First-principles data

formula, space group, system, theory, remark, substitution energy [eV]
MnFe6Ge, P-6m2, "Al_Fe (site 2 of 2), substitution level 1/18", HSE06, doubtful: the cell isn't fully relaxed, -0.62
Ga3Al2P2As3, Cm, "Pb_Al (site 2 of 2), substitution level 1/6", r²SCAN, -, 2.55
tantalum triselenide, P21/m, "Au_Ta (site 1 of 2), substitution level 1/12", HSE06, doubtful: it includes the strain energy of another functional's geometry, 5.36
L12 PdCu3, -, "In_Pd, substitution level 1/8", PBEsol, -, 0.16
Nb5Ga4, P63/mcm, "In_Ga (9-fold site), substitution level 1/16", PET-OMAD-S (machine-learned potential), -, 1.04
Y5ZrN6, C2/m, "B_N (site 1 of 2), substitution level 1/18", SevenNet-0 (machine-learned potential), -, 3.71
chalcopyrite cadmium silicon diarsenide, I-42d, "N_As, substitution level 1/16", LDA, doubtful: it includes the strain energy of another functional's geometry, -0.37
double perovskite strontium aluminum tantalate, -, "Pb_Ta, substitution level 1/4", PBEsol, -, 10.12
Au4AgCu2, Pbam, "Li_Au (12-fold site), substitution level 1/16", MS-PBEl, doubtful: it includes the strain energy of another functional's geometry, -1.00
Pt2Si, P31m, "Ir substituting for Pt (11-fold site), 1 in 18", PET-OMat-S (machine-learned potential), -, 0.51
Mg2AuZn3, R-3m, "Cu_Mg, substitution level 1/8", r2SCAN+SOC, doubtful: it includes the strain energy of another functional's geometry, 0.75
cubic titanium trialuminide, -, "vanadium dopant on a Ti site, substitution level 1/8", r2SCAN+SOC, doubtful: it includes the strain energy of another functional's geometry, 0.98
Mg4As3, I-43d, "Ag substituting for Mg, 1 in 16", r²SCAN, -, 0.67
TiNb2Mo5, I4/mmm, "vanadium dopant on a Ti site, substitution level 1/4", PBEsol, -, 0.12
Na2PdS2, Cmc21, "Cd substituting for Na (7-fold site), 1 in 12", r2SCAN+SOC, -, 1.74
MgLaIr2Ge2, P-3m1, "Ba substituting for La, 1 in 6", HSE06, doubtful, 1.48
Ca2Ni12P7, P-6, "S_P (9-fold site), substitution level 1/14", HSE06, -, 0.34
Ag4BiSb, F-43m, "Sn_Bi, substitution level 1/4", LDA, doubtful: it includes the strain energy of another functional's geometry, -0.14
BaMg2SbBi, P3m1, "P_Sb, substitution level 1/9", r²SCAN, -, -0.06
Y2FePt3Si4, C222, "Ga substituting for Si (site 1 of 3), 1 in 12", r²SCAN, -, 0.03
copper(I) tetrathiophosphate, Pmn21, "Te_S (site 1 of 3), substitution level 1/16", TM, doubtful: it includes the strain energy of another functional's geometry, 1.19
Cs2PbZn2S4, C2/m, "Cl_S (3-fold site), substitution level 1/12", r2SCAN+rVV10, doubtful: it includes the strain energy of another functional's geometry, 0.81
Mg2In9Ga, P4/mmm, "Sn_Mg, substitution level 1/4", r2SCAN+rVV10, -, 0.51
LaBiAl2O6, R3, "Ti_Bi, substitution level 1/4", r2SCAN+rVV10, "doubtful: the run may have ended in a false, metastable or unconverged electronic or spin state", -2.64
InAl2BN4, P-42m, "Ti substituting for In, 1 in 8", LDA, doubtful: it includes the strain energy of another functional's geometry, -2.67
Cd3ZnS4, R3m, "In_Zn, substitution level 1/4", PBEsol, doubtful, 1.02
Pb4Sn3Se2Te5, Cm, "In_Pb (site 4 of 4), substitution level 1/12", r²SCAN, -, 0.49
La2Ag3InAl4, P-4m2, "Au_Ag (5-fold site), substitution level 1/12", OFR2, doubtful: it includes the strain energy of another functional's geometry, -1.17
PbSnS2, R-3m, "In_Sn, substitution level 1/7", rVV10, doubtful: it includes the strain energy of another functional's geometry, 0.42
Cs3IrO4, I4/mmm, "N_O, substitution level 1/16", r2SCAN+D3(BJ)-ATM, -, 3.18
In6P5As, Pm, "Se_As, substitution level 1/4", LDA, doubtful: it includes the strain energy of another functional's geometry, -0.10
BeZnS2, Pna21, "Cu substituting for Zn, 1 in 8", r²SCAN, -, 2.01